Q: What does MACE-MPA-0 (machine-learned potential) give for Sc3RuGa3Ge2 (P-62m, no. 189)?
A: The shear modulus (Hill average) is 50.26 GPa, the Young's modulus (Hill average) is 128.6 GPa, the elastic constant C11 is 146.7 GPa, the elastic constant C12 is 60.39 GPa, the elastic constant C13 is 76.24 GPa and the elastic constant C33 is 156.4 GPa.

Q: What does GFN1-xTB (tight binding) give for ZnAg7 (Fm-3m)?
A: The shear modulus (Hill average) is 13.58 GPa, the Young's modulus (Hill average) is 38.82 GPa, the elastic constant C11 is 104.8 GPa, the elastic constant C12 is 85.77 GPa, the elastic constant C44 is 17.25 GPa and the Poisson's ratio (Hill average) is 0.430.

Q: What does MACE-MPA-0 (machine-learned potential) give for Pd3Al (P63/mmc)?
A: The shear modulus (Hill average) is 25.16 GPa, the Young's modulus (Hill average) is 71.58 GPa, the elastic constant C11 is 214.2 GPa, the elastic constant C12 is 135.4 GPa, the elastic constant C13 is 111.6 GPa and the elastic constant C33 is 244.3 GPa.

Q: What does Stillinger-Weber (force field) give for CdHg3S2TeSe (Imm2, no. 44) (Imm2 configuration, 100% heteroatomic pairs)?
A: The shear modulus (Hill average) is 22.20 GPa, the Young's modulus (Hill average) is 58.78 GPa, the highest zone-centre vibration of the computed cell is 342.2 cm⁻¹, the energy relative to the Amm2 order is -13.12 meV/atom, the Poisson's ratio (Hill average) is 0.324 and the longitudinal speed of sound in a polycrystal is 3.405 km/s.

Q: What does PET-OMat-S (machine-learned potential) give for Ti2Fe2RhNiAl2 (P-4m2, no. 115)?
A: The shear modulus (Hill average) is 90.72 GPa, the Young's modulus (Hill average) is 233.1 GPa, the elastic constant C11 is 312.1 GPa, the elastic constant C12 is 100.0 GPa, the elastic constant C13 is 126.5 GPa and the elastic constant C33 is 291.0 GPa.

Q: What does PBEsol give for titanium monosulfide (I41md, no. 109)?
A: The shear modulus (Hill average) is 113.2 GPa, the Young's modulus (Hill average) is 274.7 GPa, the elastic constant C11 is 307.2 GPa, the elastic constant C12 is 104.4 GPa, the elastic constant C13 is 90.08 GPa and the elastic constant C33 is 261.9 GPa.

As measured, MgF2 (P42/mnm) has a shear modulus of 53.9 GPa. As measured, MgF2 (tetragonal, P42/mnm) has a Young's modulus of 138.5 GPa.
Q: What does r2SCAN give for fluorite-type magnesium fluoride?
A: The shear modulus (Hill average) is 42.39 GPa, the Young's modulus (Hill average) is 114.1 GPa, the elastic constant C11 is 310.0 GPa, the elastic constant C12 is 29.99 GPa and the elastic constant C44 is 13.28 GPa.

Task: estimate the MACE-MPA-0 (machine-learned potential) result for Fe2Pd8Ir (C2/m, no. 12).
Answer: shear modulus (Hill average) 68.75 GPa, Young's modulus (Hill average) 182.7 GPa, Poisson's ratio (Hill average) 0.329, longitudinal speed of sound in a polycrystal 4.784 km/s, transverse speed of sound in a polycrystal 2.415 km/s and elastic Debye temperature 328.4 K

Q: What does r2SCAN give for RbLiZnS2 (I-4m2)?
A: The shear modulus (Hill average) is 21.76 GPa, the Young's modulus (Hill average) is 53.74 GPa, the elastic constant C11 is 82.65 GPa, the elastic constant C12 is 10.47 GPa and the elastic constant C13 is 17.09 GPa.

Q: What does MEAM (force field) give for MnFe5Ni2 (P42/mmc, no. 131)?
A: The shear modulus (Hill average) is 59.61 GPa, the Young's modulus (Hill average) is 159.7 GPa, the highest zone-centre vibration of the computed cell is 283.2 cm⁻¹, the energy relative to the I4/mmm order is 10.36 meV/atom and the Poisson's ratio (Hill average) is 0.340.

Q: What does PET-OMat-S (machine-learned potential) give for NiS2O7 (P-1)?
A: The shear modulus (Hill average) is 20.73 GPa, the Young's modulus (Hill average) is 53.54 GPa, the Poisson's ratio (Hill average) is 0.292, the longitudinal speed of sound in a polycrystal is 4.984 km/s, the transverse speed of sound in a polycrystal is 2.703 km/s and the elastic Debye temperature is 374.8 K.

Q: What does r2SCAN give for Cd2GeTe4 (I-42m, no. 121)?
A: The shear modulus (Hill average) is 11.77 GPa, the Young's modulus (Hill average) is 30.50 GPa, the elastic constant C11 is 38.40 GPa, the elastic constant C12 is 13.23 GPa and the elastic constant C13 is 22.07 GPa.

Q: What does rev-vdW-DF2 give for SnTeSe4 (C2/m, no. 12)?
A: The shear modulus (Hill average) is 16.37 GPa, the Young's modulus (Hill average) is 41.74 GPa and the Poisson's ratio (Hill average) is 0.275.

Q: What does BEEF-vdW give for K2NaBi (P63/mmc, no. 194)?
A: The shear modulus (Hill average) is 8.33 GPa, the Young's modulus (Hill average) is 20.40 GPa, the elastic constant C11 is 26.32 GPa, the elastic constant C12 is 8.14 GPa, the elastic constant C13 is 5.19 GPa and the elastic constant C33 is 22.47 GPa.

Task: estimate the MACE-MPA-0 (machine-learned potential) result for FeCo3Si2 (C2/m, no. 12) (remark: doubtful).
Answer: shear modulus (Hill average) 57.63 GPa, Young's modulus (Hill average) 158.7 GPa, elastic constant C11 375.9 GPa, elastic constant C12 196.2 GPa, elastic constant C13 110.3 GPa and elastic constant C33 364.1 GPa

Task: estimate the SevenNet-0 (machine-learned potential) result for Cr2Ir3Cu (P4/mmm, no. 123).
Answer: shear modulus (Hill average) 56.71 GPa, Young's modulus (Hill average) 157.4 GPa, elastic constant C11 359.9 GPa, elastic constant C12 187.1 GPa, elastic constant C13 216.3 GPa and elastic constant C33 225.1 GPa

Q: What does MACE-MPA-0 (machine-learned potential) give for NaBa2O6Br (Fm-3m, no. 225)?
A: The shear modulus (Hill average) is 39.58 GPa, the Young's modulus (Hill average) is 100.0 GPa, the elastic constant C11 is 119.5 GPa, the elastic constant C12 is 46.03 GPa, the elastic constant C44 is 41.61 GPa and the Poisson's ratio (Hill average) is 0.264.

Task: estimate the PET-MAD-S 1.6 (machine-learned potential) result for LaCdIn (P63mc).
Answer: shear modulus (Hill average) 33.27 GPa, Young's modulus (Hill average) 84.17 GPa, elastic constant C11 121.1 GPa, elastic constant C12 51.00 GPa, elastic constant C13 39.78 GPa and elastic constant C33 65.35 GPa

Task: estimate the rev-vdW-DF2 result for PdSnSe4 (C2/m, no. 12) (C2/m before relaxation).
Answer: shear modulus (Hill average) 19.34 GPa, Young's modulus (Hill average) 50.35 GPa and Poisson's ratio (Hill average) 0.302

Q: What does SevenNet-l3i5 (machine-learned potential) give for IrPt2Cu3 (Pmmm, no. 47)?
A: The shear modulus (Hill average) is 58.05 GPa, the Young's modulus (Hill average) is 160.0 GPa, the Poisson's ratio (Hill average) is 0.378, the longitudinal speed of sound in a polycrystal is 4.354 km/s, the transverse speed of sound in a polycrystal is 1.927 km/s and the elastic Debye temperature is 270.7 K.

Q: What does rVV10 give for ZrPt2S3Se3 (P3m1, no. 156)?
A: The shear modulus (Hill average) is 30.69 GPa, the Young's modulus (Hill average) is 75.56 GPa, the elastic constant C11 is 149.9 GPa, the elastic constant C12 is 40.67 GPa, the elastic constant C13 is 23.11 GPa and the elastic constant C33 is 39.69 GPa.

Q: What does SevenNet-l3i5 (machine-learned potential) give for GePb5C5Sn (Pmm2, no. 25)?
A: The shear modulus (Hill average) is 15.58 GPa, the Young's modulus (Hill average) is 43.32 GPa, the Poisson's ratio (Hill average) is 0.390, the longitudinal speed of sound in a polycrystal is 3.150 km/s, the transverse speed of sound in a polycrystal is 1.337 km/s and the elastic Debye temperature is 164.6 K.

Task: estimate the MACE-MPA-0 (machine-learned potential) result for CsTlHg2Sb2 (P-3m1, no. 164).
Answer: shear modulus (Hill average) 10.74 GPa, Young's modulus (Hill average) 27.38 GPa, elastic constant C11 50.52 GPa, elastic constant C12 24.38 GPa, elastic constant C13 11.96 GPa and elastic constant C33 17.77 GPa

Task: estimate the PET-OMat-S (machine-learned potential) result for Ni2AgCu5 (C2/m, no. 12).
Answer: shear modulus (Hill average) 51.73 GPa, Young's modulus (Hill average) 139.0 GPa, Poisson's ratio (Hill average) 0.343, longitudinal speed of sound in a polycrystal 4.858 km/s, transverse speed of sound in a polycrystal 2.372 km/s and elastic Debye temperature 344.1 K